monoclinic Ga₂O₃, palladium substituting for gallium (Pd(Ga)), charge -1, spin 1, on the Ga site with 6 O at a mean 2.00 Å, about Cs symmetry, nucleus: Ga with 4 O at 1.84 Å, 3.29 Å from the atom with the most spin
functional: HSE06
remark: the isotropic part lacks core polarization
A_iso(⁶⁹Ga): -4.21 MHz
axial hyperfine coupling constant b of ⁶⁹Ga (with A∥ = a + 2b): -0.31 MHz

wurtzite GaN (P63mc), Al on Ga's site next to Li on Ga's site, charge 0, spin 1, about C1 symmetry, nucleus: Ga with 4 N at 1.92 to 1.96 Å, 1.96 Å from the atom with the most spin
functional: PBEsol on HSE06 geometries
remark: the isotropic part lacks core polarization
A_iso(⁶⁹Ga): -33.9 MHz
axial hyperfine coupling constant b of ⁶⁹Ga (with A∥ = a + 2b): 1.46 MHz